Simulation summary

Calculations on neutral antisite Ga on the Sb sublattice (Ga(Sb)) (site 1 of 4) in AlGa2Sb3 (space group Pmm2, orthorhombic) (simulation box of 24 atoms) with LDA (remark: doubtful) yield a net spin moment of the cell of 0.358 μB and a largest spin moment on one atom of 0.095 μB.
Calculations on In7Co3 (space group Im-3m, cubic) with PBEsol+DMFT yield a largest lasting moment of a d shell in the paramagnet of 0.535 μB and a largest instantaneous moment of a d shell of 1.460 μB.
Calculations on Cu2TeBr6 (space group R-3) with TM yield a computed band gap of 1.49 eV.
With HISS, we obtain for a thin film exposing the (001) face of SnTaTi (about 7 Å thick, with antimony in place of the outermost tin) a density of states within about 0.2 eV of the Fermi level of 0.380 states/eV per atom.